Calculated properties

| crystal | space group | system | functional | remark | result |
|---|---|---|---|---|---|
| ordered Mg<sub>0.25</sub>Zn<sub>0.75</sub>Se<sub>0.75</sub>Te<sub>0.25</sub> (11-20) | P3m1, trigonal | t<sub>film</sub> = 8.2 Å | HISS | - | calculated band-gap energy 3.18 eV |
| CoRuAg3Cu3 | P2/m | - | HSE12 | doubtful: it includes the strain energy of another functional's geometry | formation energy referenced to the R-3m phases of Co<sub>2</sub>Ag<sub>3</sub>Cu<sub>3</sub> and Ru<sub>2</sub>Ag<sub>3</sub>Cu<sub>3</sub> -33.77 meV per atom |
| Ca<sub>4</sub>GeS<sub>5</sub> | - | (100) film, around 9 Å in thickness, indices relative to the ordered structure's axes, outermost Ca exchanged for Cd | TM | - | ionization potential 5.07 eV |
| SrV<sub>4</sub>O<sub>10</sub> | P-1, triclinic | - | r2SCAN+D3(BJ)-ATM | - | calculated width of the largest electronic gap close to E<sub>F</sub> 1.850 eV; calculated energy gap between occupied and unoccupied states 0.636 eV |
| r-TiAl<sub>2</sub> (001) | - | t<sub>film</sub> = 12.1 Å | WC | - | workfunction 4.31 eV |
| LaNbSi<sub>3</sub> (11-20) | P6<sub>3</sub>/mmc, hexagonal | t<sub>film</sub> = 12.4 Å | PBEsol | - | surface energy 1.78 J/m² |
| ordered RbNa<sub>0.5</sub>Li<sub>0.5</sub>Te | P-4m2, tetragonal | Sb<sub>Te</sub>, 1/8 substitution | PBEsol | - | net spin magnetisation per cell 1 μ_B; largest single-site spin moment (m<sub>max</sub>) 0.254 μ_B |
| AgMnO4 | P21/c | - | r2SCAN+rVV10 | doubtful: it includes the strain energy of another functional's geometry | formation energy per atom -1.03 eV/atom |
| CaFe<sub>2</sub>SiP | I4mm, tetragonal | Si<sub>Fe</sub><sup>0</sup>, 25-site supercell | MS1 | - | density of electronic states g(E) within roughly 0.4 eV on either side of the Fermi level 0.639 states/eV per atom |
| Ni<sub>2</sub>Cu (001) | I4<sub>1</sub>/amd, tetragonal | t<sub>film</sub> = 20.9 Å | r2SCAN | - | density of electronic states g(E) within roughly 0.2 eV on either side of the Fermi level 0.907 states/eV per atom; spin polarization around the Fermi energy -64.66 %; largest single-site spin moment (m<sub>max</sub>) 0.706 μ_B |
| Mg<sub>3</sub>Nb<sub>6</sub>O<sub>11</sub> | P-3m1, trigonal | Pb<sub>Nb</sub>, 1/12 substitution | GAM | doubtful: the moment doesn't fit the electron count, so bands are partly filled on this k-mesh | net spin magnetisation per cell 0.677 μ_B; largest single-site spin moment (m<sub>max</sub>) 0.096 μ_B |
| Sc<sub>5</sub>GaN<sub>6</sub> | C2/m, monoclinic | V<sub>Sc</sub><sup>0</sup> (site 1 of 3), 36-site supercell | r2SCAN | doubtful: the moment doesn't fit the electron count, so bands are partly filled on this k-mesh | net spin magnetisation per cell 1.155 μ_B; largest single-site spin moment (m<sub>max</sub>) 0.184 μ_B |
| CoPt<sub>5</sub> | P4/mmm, tetragonal | - | LDA | doubtful: it includes the strain energy of another functional's geometry | formation energy per atom -0.03 eV/atom |
| Sb2Te5 | C2/m | sheet, 2 layers | optB86b-vdW | - | ionization potential 5.13 eV |
| Ge<sub>2</sub>ZrF<sub>8</sub> | C2/m, monoclinic | - | rev-vdW-DF2 | - | average nearest-neighbor distance for germanium atoms 1.897 angstrom |
| Mg3Y3CuSi2 | P-62m | Lu substituting for Y, 1 in 9 | r2SCAN+SOC | - | density of electronic states g(E) within roughly 0.4 eV on either side of the Fermi level 0.325 states/eV per atom |